First-principles data

With r2SCAN meta-GGA, we obtain for the nitrogen vacancy with an added hydrogen atom near the interface of Al2O3 deposited on GaN(0001) (1.5 Å inside GaN from interface 1, Al2O3/GaN on the (0001) Ga face) (remark: one site in one model; the defect moves or rebonds away from this site; includes a wider rearrangement of the stack; its depth differs with its charge; not checked against measurements) a binding energy (positive if bound) relative to interstitial H 5.1 Å into the GaN (Fermi level at the CBM of GaN) of 1.37 eV.